First-principles data

DFT-LDA predicts that In2Ga2NP2As in Pmm2 has a ΔE_f of -0.2 eV per atom.
r²SCAN predicts that TaPt2 in Immm (at 6 GPa) has a lowest q = 0 optical phonon frequency ν_opt (minus sign if imaginary) of 112.8 cm-1.